Simulation summary

YSiBrF4 [P21/m] by r2SCAN -> formation enthalpy -3.21 eV/atom
KNaCu6S4 [C2/m, monoclinic] by r2SCAN+rVV10 -> formation enthalpy -0.54 eV/atom
RbLiMg7Te6Se2 [P3m1, trigonal] by HSEsol -> formation enthalpy -1.09 eV/atom
CaCuO2 [Cmcm, orthorhombic] by r2SCAN+U+rVV10 -> formation enthalpy -2.05 eV/atom
CsBa3Ca12Nb16O48 [Fm-3, cubic] by r2SCAN -> formation enthalpy -3.03 eV/atom
Mn2Ni8Ga4AlSi [R-3m, rhombohedral] by r2SCAN -> formation enthalpy -0.41 eV/atom
IrOs2Te6 [Pnma, orthorhombic] by r2SCAN -> formation enthalpy -0.21 eV/atom
tungsten sulfoselenide [P-3m1, trigonal] by r2SCAN+D4 -> formation enthalpy -0.75 eV/atom
LiZn4GaN4 [C2, monoclinic] by HSE06 -> formation enthalpy -0.06 eV/atom
Na2AgAl4Si2 [P4/nmm, tetragonal] by r2SCAN -> formation enthalpy -0.10 eV/atom
Nb3Mo2TcAl2 [C2] by r2SCAN -> formation enthalpy -0.34 eV/atom
Ti9SiO20 [Cmmm] by r2SCANh -> formation enthalpy -3.29 eV/atom
LaSiN2H [Pca21] by PBEsol -> formation enthalpy -1.24 eV/atom
LiN3 [Pa-3] by r2SCAN -> formation enthalpy -0.12 eV/atom; vs experiment: LiN3 (C2/m): formation enthalpy = 2.6 kcal/mol, or 0.0282 eV/atom (298 K)
CsFeAlH6 [C2/m, monoclinic] by r2SCAN+rVV10 -> formation enthalpy -0.23 eV/atom
BiMg2O4 [Fd-3m, cubic] by r2SCAN -> formation enthalpy -2.11 eV/atom